Calculated properties

hcp Co in P63/mmc, -1.6% uniaxial strain along [1-100] / MACE-MPA-0 (machine-learned potential) / energy relative to the unstrained cell: 2.239 meV/atom / uniaxial stress, positive in tension: -4.166 GPa
orthorhombic tridymite (silica) in C222_1, +1% uniaxial strain along [100] / non-SCC DFTB (tight binding) / energy relative to the unstrained cell: 0.196 meV/atom / uniaxial stress, positive in tension: 0.452 GPa
Sc6TeSe in Amm2, +3% biaxial strain in the (001) plane, other dimensions held / PBEsol / energy relative to the unstrained cell: 21.16 meV/atom / mean in-plane stress, positive in tension: 4.770 GPa
potassium magnesium fluoride K3Mg2F7 in I4/mmm, -1% biaxial strain in the (001) plane / PET-OMAD-S (machine-learned potential) / energy relative to the unstrained cell: 1.115 meV/atom / mean in-plane stress, positive in tension: -1.313 GPa
RuCoNiCu2Al5 in Amm2, -3.6% uniaxial strain along [001] / PET-OMat-S (machine-learned potential) / energy relative to the unstrained cell: 10.74 meV/atom / uniaxial stress, positive in tension: -7.358 GPa
lanthanum titanium aluminum oxide La3TiAl2O9 in P-3m1, +1.5% biaxial strain in the (11-20) plane / MACE-MPA-0 (machine-learned potential) / energy relative to the unstrained cell: 5.988 meV/atom / mean in-plane stress, positive in tension: 5.467 GPa
wolframite InTaO4 in P2/c, -3% uniaxial strain along [100] / PBEsol / energy relative to the unstrained cell: 4.724 meV/atom / uniaxial stress, positive in tension: -3.917 GPa
Pd2Si5GeP4 in P1, -3% uniaxial strain along [010] / PBEsol / energy relative to the unstrained cell: 8.275 meV/atom / uniaxial stress, positive in tension: -5.156 GPa
yttrium scandium selenide YScSe in P4/nmm, +1.6% biaxial strain in the (001) plane / MACE-MPA-0 (machine-learned potential) / energy relative to the unstrained cell: 5.356 meV/atom / mean in-plane stress, positive in tension: 2.377 GPa
barium strontium tungsten oxide Ba2SrWO6 in C2/m, +1.5% biaxial strain in the (010) plane / LDA / energy relative to the unstrained cell: 4.659 meV/atom / mean in-plane stress, positive in tension: 3.188 GPa
zirconium platinum silicide ZrPtSi in Pnma, +1% uniaxial strain along [001] / PET-OMat-S+D3(BJ) (machine-learned potential) / energy relative to the unstrained cell: 1.453 meV/atom / uniaxial stress, positive in tension: 2.886 GPa
CaWO4 in I41/a, +1.5% uniaxial strain along [001] / MACE-MPA-0 (machine-learned potential) / energy relative to the unstrained cell: 0.823 meV/atom / uniaxial stress, positive in tension: 1.300 GPa
yttrium scandium oxide Y3ScO6 in R3, +1.6% uniaxial strain along [0001] / r2SCAN / energy relative to the unstrained cell: 1.622 meV/atom / uniaxial stress, positive in tension: 2.371 GPa
plutonium iridium silicide PuIr2Si2 in P4/nmm, +2.25% uniaxial strain along [110], other dimensions held / MACE-MPA-0 (machine-learned potential) (remark: not the ground state) / energy relative to the unstrained cell: 5.410 meV/atom / uniaxial stress, positive in tension: 4.372 GPa
MgHg3Se3Te in P3m1, -3% biaxial strain in the (11-20) plane / r2SCAN / energy relative to the unstrained cell: 9.911 meV/atom / mean in-plane stress, positive in tension: -1.643 GPa
gamma-TaNO, +1.5% shear strain between [100] and [010] / CHGNet 0.3.0 (machine-learned potential) / energy relative to the unstrained cell: 0.307 meV/atom / shear stress: 0.481 GPa
tin disulfide (SnS2), freestanding sheet, +2% biaxial strain in its plane / r2SCAN / energy relative to the unstrained cell: 8.904 meV/atom / mean in-plane stress, positive in tension: 1.805 N/m
Eu2O2Se in P-3m1, +3% uniaxial strain along [11-20] / PET-OMat-S (machine-learned potential) / energy relative to the unstrained cell: 4.479 meV/atom / uniaxial stress, positive in tension: 2.572 GPa
tantalum phosphide (TaP) in I4_1md, +1% uniaxial strain along [001] / r2SCAN+rVV10 / energy relative to the unstrained cell: 1.003 meV/atom / uniaxial stress, positive in tension: 2.217 GPa
ruthenium indium oxide RuInO4 in P2_1/c, +3% biaxial strain in the (001) plane, other dimensions held / PET-OMat-S (machine-learned potential) / energy relative to the unstrained cell: 22.81 meV/atom / mean in-plane stress, positive in tension: 9.261 GPa
platinum silicide Pt2Si3 in P6_3/mmc, +3% biaxial strain in the (10-10) plane, other dimensions held / SevenNet-l3i5 (machine-learned potential) / energy relative to the unstrained cell: 26.61 meV/atom / mean in-plane stress, positive in tension: 8.071 GPa
V2CoNiSi2 in P-4m2, +1% biaxial strain in the (001) plane / MACE-MPA-0 (machine-learned potential) / energy relative to the unstrained cell: 2.115 meV/atom / mean in-plane stress, positive in tension: 2.484 GPa
FeCo2B in Pnma, -1% biaxial strain in the (100) plane / MACE-MPA-0 (machine-learned potential) / energy relative to the unstrained cell: 1.830 meV/atom / mean in-plane stress, positive in tension: -3.019 GPa
CaF2-type nickel disilicide, +1.5% biaxial strain in the (001) plane / SevenNet-l3i5 (machine-learned potential) / energy relative to the unstrained cell: 1.223 meV/atom / mean in-plane stress, positive in tension: 1.021 GPa